Compound & Case & Theory & Remark & Result \\
\hline
oxidation by aqueous HO2⁻ of the Ge–Ge bond in germanium modeled as a GeH(GeH3)2–GeH3 cluster & 3 further explicit waters, etchant at 1 mol/L, one-step oxidation & ωB97M-V/C-PCM//B3LYP-D4 & this method missed its lab check; ωB97M-V's barriers for Ge and SiGe are far above those from measured etch rates & effective activation Gibbs energy at 25 °C (maximum rise above the lowest preceding minimum, reactants included) 110.3 kJ mol⁻¹; log10 of the Eyring rate constant per bond (s⁻¹) at 25 °C and 1 M etchant -6.5 \\
the aqueous cleavage of the Si-N bond of Si(NH2)(OH)2-NH2 (a cluster model of silicon nitride) by HF2⁻ & 3 further explicit waters, etchant at 1 mol/L, an alternative to the lowest path found, associative path & ωB97M-V/SMD//B3LYP-D4 & this method missed its lab check; ωB97M-V's Si-N barriers are far below those from measured etch rates & effective activation Gibbs energy at 25 °C (maximum rise above the lowest preceding minimum, reactants included) 43.7 kJ mol⁻¹ \\
aqueous cleavage of the Si-O bond of Si(CH3)(OH)2-OSiH3 (a cluster model of a low-k organosilicate) by NH2OH (by its O) & 3 further explicit waters, etchant at 1 mol/L, associative path & ωB97M-V/SMD//B3LYP-D4 & this method missed its lab check & effective activation Gibbs energy at 25 °C (maximum rise above the lowest preceding minimum, reactants included) 98.9 kJ mol⁻¹; log10 of the Eyring rate constant per bond (s⁻¹) at 25 °C and 1 M etchant -4.5; log_10 of the second-order transition-state theory rate constant per bond in M⁻¹ s⁻¹ (25 °C, dilute limit) -4.5 \\
the aqueous cleavage of the Si-O bond of SiF3-OSi(OH)3 (a cluster model of SiO2) by water (helped by H2PO4⁻) & 3 further explicit waters, etchant at 1 mol/L, an alternative to the lowest path found, associative path & ωB97M-V/C-PCM//B3LYP-D4 & this method missed its lab check; the vibrations don't confirm a saddle & effective activation Gibbs energy at 25 °C (maximum rise above the lowest preceding minimum, reactants included) 53.7 kJ mol⁻¹ \\
breaking of the In-N bond in a cluster model of InN, In(OH)F(H2O)-NHIn(OH)2(H2O), on reaction with F⁻ in the aqueous phase & 3 further explicit waters, etchant at 1 mol/L, a path on which the metal first binds the new group & ωB97M-V/C-PCM//B3LYP-D4 & this method missed its lab check; the metal has fewer neighbors than in many solids, so may react far more easily than its film; the metal may hold too few waters; ωB97M-V's barriers on metals are below measured ones; forms with a further bridge, which can be much lower, were left out & effective activation Gibbs energy at 25 °C (maximum rise above the lowest preceding minimum, reactants included) 69.9 kJ mol⁻¹; log10 of the Eyring rate constant per bond (s⁻¹) at 25 °C and 1 M etchant 0.5 \\
the aqueous cleavage of the Al-O bond of AlF2(H2O)-OAl(OH)2(H2O) (a cluster model of Al2O3) by HF with H3O⁺ & 3 further explicit waters, etchant at 1 mol/L, its parts already together, a path on which the metal first binds the new group & ωB97M-V/C-PCM//B3LYP-D4 & this method missed its lab check; the metal has fewer neighbors than in many solids, so may react far more easily than its film; the metal may hold too few waters; ωB97M-V's barriers on metals are below measured ones; forms with a further bridge, which can be much lower, were left out & effective activation Gibbs energy at 25 °C (maximum rise above the lowest preceding minimum, reactants included) 48.1 kJ mol⁻¹; log10(k_Eyring/s⁻¹) per bond at 25 °C with 1 mol/L pre-associated etchant 4.4 \\
aqueous cleavage of the Si-H bond of Si(OSiH3)3-H (a cluster model of silicon's native oxide) by HF with HCl & 3 further explicit waters, etchant at 1 mol/L, its parts already together, associative path & r2SCAN-D4/SMD//B3LYP-D4 & this method missed its lab check & effective activation Gibbs energy at 25 °C (maximum rise above the lowest preceding minimum, reactants included) 90.7 kJ mol⁻¹; log10(k_Eyring/s⁻¹) per bond at 25 °C with 1 mol/L pre-associated etchant -3.1 \\
aqueous reaction Si(NHSiH3)F2-NHSiH3 + HF2⁻ (Si–N scission, SiN_x cluster model) & 3 further explicit waters, etchant at 1 mol/L, associative path & LC-ωPBE-D3(BJ)/SMD//B3LYP-D4 & this method missed its lab check; ωB97M-V's Si-N barriers are far below those from measured etch rates & effective activation Gibbs energy at 25 °C (maximum rise above the lowest preceding minimum, reactants included) 35.4 kJ mol⁻¹; log10 of the Eyring rate constant per bond (s⁻¹) at 25 °C and 1 M etchant 6.6 \\
reaction of water with Ge(OH)3-OSi(OH)3 (SiGe oxide cluster model) that breaks the Ge–O bond in aqueous solution & 3 further explicit waters, in pure water, an alternative to the lowest path found, associative path & ωB97M-V/SMD//B3LYP-D4 & this method missed its lab check & effective activation Gibbs energy at 25 °C (maximum rise above the lowest preceding minimum, reactants included) 50.1 kJ mol⁻¹ \\
aqueous cleavage of the Sn-O bond of Sn(OH)3-OIn(OH)2(H2O) (a cluster model of an oxide of In, Ga, Zn or Sn, such as IGZO or ITO) by HF with H3O⁺ & 3 further explicit waters, etchant at 1 mol/L, its parts already together, a path on which the metal first binds the new group & ωB97M-V/SMD//B3LYP-D4 & this method missed its lab check; the metal has fewer neighbors than in many solids, so may react far more easily than its film; the metal may hold too few waters; ωB97M-V's barriers on metals are below measured ones; forms with a further bridge, which can be much lower, were left out & effective activation Gibbs energy at 25 °C (maximum rise above the lowest preceding minimum, reactants included) 54.2 kJ mol⁻¹; log10(k_Eyring/s⁻¹) per bond at 25 °C with 1 mol/L pre-associated etchant 3.3 \\
the aqueous cleavage of the Ge-Si bond of Ge(OSiH3)2(SiH3)-SiH3 (a cluster model of SiGe under its native oxide) by F⁻ & 3 further explicit waters, etchant at 1 mol/L, an alternative to the lowest path found, associative path & PBE0-D3(BJ)/SMD//B3LYP-D4 & this method missed its lab check; rough, as a constrained structure stands in for a saddle; ωB97M-V's barriers for Ge and SiGe are far above those from measured etch rates & effective activation Gibbs energy at 25 °C (maximum rise above the lowest preceding minimum, reactants included) 141.4 kJ mol⁻¹ \\
Si-O bond breaking by H3PO4(aq) plus H3O⁺(aq) in SiO2 modeled as a SiF3-OSi(OH)3 cluster & 3 further explicit waters, etchant at 1 mol/L, its parts already together, an alternative to the lowest path found, associative path & PBE0-D3(BJ)/SMD//B3LYP-D4 & this method missed its lab check & effective activation Gibbs energy at 25 °C (maximum rise above the lowest preceding minimum, reactants included) 48.9 kJ mol⁻¹ \\
aqueous cleavage of the B-N bond of B(OH)2-NHB(NH2)2 (a cluster model of boron nitride) by HF2⁻ & 3 further explicit waters, etchant at 1 mol/L, associative path & ωB97M-V/C-PCM//B3LYP-D4 & this method missed its lab check & effective activation Gibbs energy at 25 °C (maximum rise above the lowest preceding minimum, reactants included) 74.3 kJ mol⁻¹; log10 of the Eyring rate constant per bond (s⁻¹) at 25 °C and 1 M etchant -0.2 \\
aqueous Si-Br bond hydrolysis in the halogen-etched Si model cluster SiH2(SiH3)-Br & 3 further explicit waters, in pure water, associative path & ωB97M-V/C-PCM//B3LYP-D4 & this method missed its lab check; rough, as its top isn't a saddle & effective activation Gibbs energy at 25 °C (maximum rise above the lowest preceding minimum, reactants included) 28.2 kJ mol⁻¹; log10 of the Eyring rate constant per bond (s⁻¹) in pure water at 25 °C 7.9 \\
Si–Ge scission by 2 HF(aq) in the SiH2(GeH3)-GeH3 cluster representing SiGe & 3 further explicit waters, etchant at 1 mol/L, its parts already together, direct path with no adduct & LC-ωPBE-D3(BJ)/SMD//B3LYP-D4 & this method missed its lab check; ωB97M-V's barriers for Ge and SiGe are far above those from measured etch rates & effective activation Gibbs energy at 25 °C (maximum rise above the lowest preceding minimum, reactants included) 123.8 kJ mol⁻¹; log10(k_Eyring/s⁻¹) per bond at 25 °C with 1 mol/L pre-associated etchant -8.9 \\
aqueous cleavage of the Si-H bond of Si(AsH2)(SiH3)(OH)-H (a cluster model of silicon with arsenic) by OH⁻ & 3 further explicit waters, etchant at 1 mol/L, an alternative to the lowest path found, associative path & LC-ωPBE-D3(BJ)/SMD//B3LYP-D4 & this method missed its lab check & effective activation Gibbs energy at 25 °C (maximum rise above the lowest preceding minimum, reactants included) 61.0 kJ mol⁻¹ \\